MnFePt₂Ni₄ (space group #25), under biaxial strain of -1.6% in the (001) plane
functional: PBEsol
net moment: 1.2 μB/atom